Calculated properties

Within r²SCAN with HSE06 band edges, Rh incorporated on the Ga sublattice in monoclinic Ga₂O₃ (4i Wyckoff site, 6 O neighbours, mean distance 2.00 Å) (remark: such peaks were too low in GaN) is found to have an emission peak energy for radiative electron capture in charge state +1 of 1.68 eV.
A full inhibitor layer of aniline (bound by aniline → aniline*) on amorphous HfO₂ with 6.7 × 10¹⁴ F atoms/cm² (1.19 nm² surface unit cell, packing density 3.3 molecules/nm²) was studied in r²SCAN+rVV10 (remark: one patch of a glass that a learned potential made; the slab has a lower form), where its diameter of the largest hole left once the weakest-bound molecule is removed equals 3.7 Å, its projected vdW area of the molecules per unit surface area, overlaps counted once equals 0.93, its maximum gap diameter, d_max equals 1.8 Å and its ⟨z_top⟩ of the adsorbed molecules relative to the surface equals 3.8 Å.
A Ga atom (bonded to 5 O; 3.79 Å from the defect) at an O vacancy (charge +2; the missing O was bonded to 2 In and 2 Zn; nearest metals In at 2.0 Å, Zn at 2.2 Å, Zn at 2.3 Å, Ga at 3.4 Å and Ga at 3.8 Å) in low-density a-InGaZnO₄ (ρ = 5.24 g/cm³) was studied in DFT (r2SCAN) (remark: such values missed their lab check; a learned potential made the glass; includes a lasting rearrangement of the glass), where its C_Q(⁷¹Ga) equals -15.2 MHz and its quadrupolar asymmetry parameter η_Q equals 0.50.
an O vacancy near the interface of Hf₀.₅Zr₀.₅O₂/SiO₂ on Si(001) (0.1 Å into the amorphous SiO2 from interface 2, the first interface of SiO2 with Hf0.5Zr0.5O2, total charge +2, reaction: H in the O vacancy + H on a nearby anion → the vacancy + H2) was studied in hybrid DFT (HSE06) (remark: one path at one site in one model; more than one step, with one saddle converged; not checked against measurements), where its forward reaction barrier equals 0.38 eV and its E_a,rev equals 1.19 eV.
Within r²SCAN with HSE06 band edges + a polaron self-interaction correction, Al on Ti's site in tetragonal BaTiO3 (P4mm) (remark: the perfect host is probably unstable at 0 K; a charge may not be stable; this method missed its lab check on levels) is found to have a zero-phonon line for electron capture in charge state 0 of 2.74 eV, a Franck–Condon relaxation energy on electron trapping by the 0 charge state of 0.93 eV, a mean phonon energy of the q → q − 1 electron-capture transition with q = 0 of 54 meV, a Huang–Rhys factor S (lower bound, electron capture, q = 0) of 17.3, a classical activation energy for non-radiative electron capture by a centre of charge 0 of 0.87 eV and a full width at half maximum of the emission band at 300 K for electron capture at charge 0 of 0.60 eV.
A C atom (bonded to O, and to Ir of the surface) of intact adsorbed CO on bare Ir(111) surface (coverage 0.98 × 10¹⁴ cm⁻²) was studied in PBEsol ΔSCF on r²SCAN+rVV10 geometries (remark: not checked against measurements), where its C 1s core-level shift (CLS) from C bound to O in gas-phase CO after conversion to the vacuum scale by adding the adsorbate-free surface's work function equals -4.61 eV.
The reaction H(surface) + HCl(g) → Cl(surface) + H2(g) on partially Cl-substituted Si(100)-(2×1):H (one H per dimer atom, 3.4 H nm⁻² exchanged for Cl) (1.18 nm² supercell) was studied in RPBE//r²SCAN+rVV10 (remark: r2SCAN+rVV10 missed its lab check on metals), where its coverage-averaged reaction energy, 0 → this coverage equals -0.62 eV and its coverage-averaged reaction energy, 1.7 nm⁻² → this coverage equals -0.60 eV.
Within DFT (r2SCAN), C on Si's site in α-quartz SiO2 (P3221) (net spin 1 μB at charge -1 and 0 μB at charge -2) (remark: it has rearranged away from the named sites; one charge is never the lowest (negative U); the same atoms are lower as another defect; a lower electronic state was found; such energies were too low in their lab check) is found to have a vertical electron photoionization energy of the defect in charge state -2 of 2.24 eV and a vertical luminescence energy for valence-band hole capture, initial defect charge -2 of 4.37 eV.
A neutral Sn atom on Si's site in H-covered Si(001)-2×1, strained by −3.0% in its plane (2.22 nm² cell) was studied in r²SCAN+rVV10, where its Hirshfeld charge of the Sn atom (in the top atomic layer) equals 0.17 e, its Hirshfeld charge of the Sn atom (in the second atomic layer) equals 0.09 e, its Hirshfeld charge of the Sn atom (in the third atomic layer (between the dimer rows)) equals 0.10 e, its Hirshfeld charge of the Sn atom (in the third atomic layer (under a dimer row)) equals 0.09 e, its Hirshfeld charge of the Sn atom (in the fourth atomic layer (between the dimer rows)) equals 0.09 e and its Hirshfeld charge of the Sn atom (in the fourth atomic layer (under a dimer row)) equals 0.08 e.
Within r²SCAN ΔSCF, an O atom (neighbours Ga at 1.92 Å (which has 4 O), Zn at 2.02 Å (4 O), Zn at 2.02 Å (4 O), Zn at 2.11 Å (4 O); 2.99 Å from the defect) at interstitial H (charge -1; as H on metal; nearest metals Zn at 1.6 Å, Zn at 1.7 Å, Ga at 2.3 Å, Zn at 2.9 Å and Zn at 3.0 Å) in amorphous In-Ga-Zn oxide (In:Ga:Zn = 1:3:6) (remark: not checked against measurements; a learned potential made the glass; usually not the lowest form at this charge; without the cell's charged background, about 0.2 eV higher per unit of positive charge) is found to have an O 1s core-level shift (CLS) from the mean O binding energy in the pristine film of 0.25 eV.
Within r²SCAN+rVV10, the reaction 1/2 Br2(g) → Br(surface) on Br adsorbed on clean Cu(111), coverage 9.1 nm⁻² (0.66 nm² supercell) (remark: this method missed its lab check; a rebuilt layer, which a real surface needn't reach) is found to have a coverage-averaged reaction energy, 0 → this coverage of -1.59 eV and a coverage-averaged reaction energy, 6.1 nm⁻² → this coverage of -0.33 eV.
a nonpolar o-phase (Pbcn) ZrO₂ (100) film with 6 layers of metal ions and vacuum on both sides (indices based on a 5.0 × 5.6 × 5.2 Å unit cell, bare surfaces) was studied in r²SCAN on r²SCAN+rVV10 geometries (remark: not checked against measurements), where its parent-crystal ΔE vs. bulk monoclinic (P21/c) equals 125.9 meV per cation.
an unsupported 8-cation-layer Hf₀.₅Zr₀.₅O₂ (110) slab cleaved from the tetragonal P42/nmc phase (indexed with a = 3.6 Å, b = 3.6 Å, c = 5.2 Å, Hf and Zr on alternating planes, each surface with 2 × (2 F in place of one O) per 26 Å²) was studied in r²SCAN+rVV10 (remark: not checked against measurements; it may have no barrier to the lower form; only metastable), where its percent change in the distance between cation planes 7 and 8 with respect to the bulk (counting from the side with the higher vacuum level) equals 5.5 %.
polar orthorhombic (Pca21) HfO2 with Al on 3.12% of the cation sites and F on 1.56% of the anion sites (stress-free, one quasi-random Hf31AlO63F cell) was studied in DFT (r2SCAN) (remark: not checked against measurements), where its bulk modulus (Voigt–Reuss–Hill average) equals 211 GPa and its VRH shear modulus equals 112 GPa.
the gas-phase reaction BiH2(NiPr2) → BiH2(NHiPr) + propene was studied in transition-state theory on CCSD(T)//PBE0-D3(BJ) (remark: not checked against measurements), where its log10 of the high-pressure-limit rate constant in s⁻¹ at 200 °C equals -14.0, its log10 of the high-pressure-limit rate constant in s⁻¹ at 300 °C equals -9.1 and its log10 of the high-pressure-limit rate constant in s⁻¹ at 400 °C equals -5.7.
the rearranged hydroxylated hexagonal La₂O₃(0001) surface with OH groups, after substitution of Cl for 7.5 OH per nm² (1.20 nm² supercell) was studied in r²SCAN+rVV10 (remark: a rebuilt layer, which a real surface needn't reach; from a provisional projection), where its mean Cl-La ICOHP for added Cl bonded to 3 La equals -2.47 eV and its ICOBI_avg (Cl–La) for added Cl with 3 Cl–La bonds equals 0.38.